Calculated properties

Formula & Space group & System & Functional & Remark & Result & expt. \\
\hline
Ir3Pt & R-3m & - & r²SCAN & - & ratio of the two largest principal plasma energies (smaller/larger) 1; fraction of incident solar radiation absorbed by a flat surface 19 %; visible light transmission (VLT) at 10 nm film thickness 11 %; localized surface plasmon resonance quality factor −ε1/ε2 at 633 nm 0.82; reflectance at 633 nm 77 %; reflectance contrast between polarisations at 633 nm 3 points & - \\
SnMnCa2O6 & P2_1/c, #14 & - & r²SCAN+U & - & volume per atom 11 Å3/atom & - \\
Mo2VO6 & P4_2/mnm, #136 & - & r²SCAN+U & - & DOS at the Fermi level 0.093 per eV per atom & - \\
pavonite (Bi3AgS5) & - & (11-1) surface plane & r²SCAN+rVV10 & - & ionization potential 5.1 eV & - \\
Zn4MgS5 & Cmc2_1, #36 & - & a switching path (energies and Berry phases in r²SCAN) & - & theoretical polarization switching field 33.1 MV/cm & - \\
Lu2CaO4 & Pnma, #62 & - & r²SCAN & - & modulus of rigidity 75 GPa; Young's modulus 187 GPa & - \\
Na2ZnSi2O6 & Fdd2 & - & AMSET (on r²SCAN's bands) & - & μe in the photodiode 29.6 cm² V⁻¹ s⁻¹; hole mobility in the photodiode 0.3 cm² V⁻¹ s⁻¹ & - \\
wurtzite zinc selenide & - & (11-20) surface plane & r²SCAN & - & ionization potential 6.0 eV & ZnSe (F-43m): ionisation energy 6.76 eV \\
BeMgSi2As4 & I-4, #82 & - & AMSET without the carriers' screening of phonons (r²SCAN's bands fitted to HSE06's, with spin-orbit coupling) & - & fraction of hole scattering due to polar phonons in the pure crystal at 900 K 84 %; p-type power factor anisotropy at 900 K (AMSET, best-axis peak over worst-axis value at the same doping) 1.0; (S²σ)_max for hole doping along the highest-PF axis (AMSET, T = 900 K) 40.1 μW/(cm K²); p-type conductivity at p = 10¹⁹ cm⁻³ and 900 K (AMSET) 47 S/cm; hole mobility at p = 10¹⁹ cm⁻³ and 900 K (AMSET) 29 cm² V⁻¹ s⁻¹ & - \\
In7Ca & Fm-3m, #225 & - & r²SCAN & - & volume per atom 26 Å3/atom & - \\
CrSi2-type Sn2Hf & - & (10-11) surface plane & r²SCAN & - & surface energy 1.1 J m⁻² & - \\
SnHfO4 & P2/c, #13 & - & r²SCAN & - & highest Γ-point phonon frequency without LO–TO splitting 761 cm⁻¹; Raman efficiency of the most intense line between 120 and 400 cm⁻¹ 39.7 10⁻⁹ per cm and steradian; Raman area ratio A_peak/A_total (strongest peak within 120–400 cm⁻¹ over full spectrum) 11 %; Raman efficiency summed over all non-longitudinal modes between 120 and 400 cm⁻¹ 113.3 10⁻⁹ per cm and steradian & - \\
Sr3P4 & Fdd2, #43 & - & r²SCAN's bands fitted to HSE06's (with spin-orbit coupling) & - & HSE06+SOC band gap of the bands used 1.49 eV & - \\
Ti4TaN4 & I4/m & - & Eliashberg theory (on r²SCAN's linear response, with PBEsol's spin-orbit correction) & - & γ (r2SCAN, with SOC correction if any) 11.58 mJ/(mol K²); Tc (anisotropic Eliashberg, r2SCAN, any SOC correction included) 2.1 K; electron-phonon coupling constant λ 0.47; superconducting critical temperature Tc from the isotropic Eliashberg equations 1.6 K; clean-limit λL (r2SCAN, SOC-corrected where applicable) 72 nm; coherence length ξ of the defect-free superconductor 205 nm & - \\
cesium silver antimony bromide double perovskite & - & (331) surface plane & r²SCAN+rVV10 & - & surface energy 0.3 J m⁻² & - \\
Ni3Sr2Ge5 & Ibam, #72 & - & r²SCAN, for the best-conducting or the mean polarisation & above a zero of ε1 at 3.23 eV that is too damped to count & first plasmon energy Ep (best-conducting or mean polarisation) 14.63 eV & - \\
ZnMgTeSe & R3m, #160 & - & r²SCAN, at 300 K with vibrations & - & r2SCAN volume at 300 K including vibrational effects 27.86 Å3/atom & - \\
CdSr2As2 & Cmc2_1, #36 & - & HSE06+D3 & - & calculated lowest direct bandgap 1.40 eV; calculated Eg^SOC 1.33 eV; density ρ 5.34 g/cm³; energy relative to the most stable decomposition products -57 meV per atom & - \\
dysprosium aluminate (DyAlO3) & Pnma, #62 & - & r²SCAN+rVV10 & - & B0 218 GPa & - \\
SnCd2SiN4 & Pmn2_1, #31 & - & Boltzmann equation in r²SCAN & - & relative coherence contribution to the lattice thermal conductivity at 300 K (BTE, r2SCAN) 0.53 %; anisotropy factor κ_lat(max)/κ_lat(min) at T = 300 K from the BTE with the r2SCAN meta-GGA 1.41; lowest directional κL at 300 K (r2SCAN, phonon BTE) 16.77 W/m·K; average relative linewidth ⟨Γ/ω⟩ at 300 K from the r2SCAN phonon Boltzmann equation 0.64 %; average lattice thermal conductivity at 300 K (r2SCAN) 20.5 W/m·K & - \\
Ti2Zr3Ge3 & P6_3/mcm, #193 & - & r²SCAN+rVV10 & - & magnetic moment per atom 0.0 Bohr magnetons per atom & - \\
GaBaGe2As3 & Pnma, #62 & - & r²SCAN+rVV10 & - & B0 43 GPa & - \\
Ti11Ba2O24 & P1, #1 & - & r²SCAN+rVV10 & - & magnetic moment per atom 0.0 Bohr magnetons per atom & - \\
Cs12Rb3Au4 & Im-3m & - & r²SCAN, for the best-conducting or the mean polarisation & - & first plasmon energy Ep (best-conducting or mean polarisation) 2.16 eV & - \\